Calculated properties

AlTi4PN2 in P-6m2, no. 187 by r2SCAN → states at the Fermi level 0.32 per eV per atom